DFT results

| Crystal | Symmetry | Case | Theory | Shortest K–Ga bond length, q = +1 [Å] |
|---|---|---|---|---|
| ordered Ga₀.₈₇₅Al₀.₁₂₅As | F4̄3m, #216 | potassium interstitial (Kᵢ), ordered alloy | r2SCAN | 2.70 |
| cubic gallium phosphide | - | potassium interstitial (Kᵢ) | DD-RSH-CAM | 2.60 |